When a Zn atom (bonded to 4 O; 2.44 Å from the defect) at interstitial H (charge -1; as a hydroxyl; nearest metals Zn at 2.4 Å, Ga at 2.6 Å, In at 2.6 Å, In at 2.7 Å and Ga at 2.9 Å) in low-density non-crystalline InGaZnO₄ (mass density 5.24 g/cm³) is calculated with LAK on r²SCAN geometries (remark: such values missed their lab check; a learned potential made the glass; metals trap two of the electrons, and in HSE06 such forms are almost never as stable as charge +1), the quadrupole coupling C_Q of ⁶⁷Zn is 12.9 MHz.